Calculated properties

harmonic transition-state theory on r2SCAN+rVV10//rev-vdW-DF2 gives the reaction MoCp2Cl2* + B* → MoCp2Cl* + BCl* on Mo(110) (remark: the same calculation in rev-vdW-DF2 missed its lab check on barriers; an adsorbate's ring lies on the surface, and has nearly left its metal; the barrier may be far too high, as the path may not begin at the reactant's lowest pose) a 300 °C reverse rate constant per site at unit coverages, log10(k/s⁻¹) of -24.8.

RPBE//rev-vdW-DF2 gives the reaction Ru(CH2CHCHCH2)(PhEt)* → Ru(CH2CHCHCH2)* + PhEt* on Ru(0001) precovered with 7.5 H per nm² (1.59 nm² cell, PhEt: ethylbenzene) an E_TS − E(gas-phase reactant) of -0.31 eV and a TS energy shift, covered minus clean surface, gas-referenced of 0.01 eV.

PBEsol ΔSCF on r2SCAN+rVV10 geometries predicts that a C atom (in C8H10O2Ru; bonded to O and Ru; one of 2 alike) of the adsorbed product of the step Ru(dmbd)(CO)3 → Ru(dmbd)(CO)2* + CO (dmbd = 2,3-dimethylbutadiene) on OH-terminated m-HfO2(-111) (terminal OH: 2.3 nm⁻², bridging OH: 2.3 nm⁻²) (at a coverage of 0.76/nm²) (remark: its lab check passed, but had no case like this; the product may have lower forms) has a C 1s binding energy (referenced to the vacuum level of the adsorbate-free surface, calibrated to one measured line) of 291.81 eV.

PBEsol on HSE06 geometries gives the S-Fe pair (S_N–Fe_Ga) in gallium nitride (GaN) (charge +1, spin 5/2, about C3v symmetry, nucleus: Ga with 4 N at 1.93 to 1.96 Å, 2.92 Å from the atom with the most spin, mean of 3 alike) (remark: the sign means little, as η is near 1) a ⁶⁹Ga quadrupolar coupling constant C_Q of -9.85 MHz.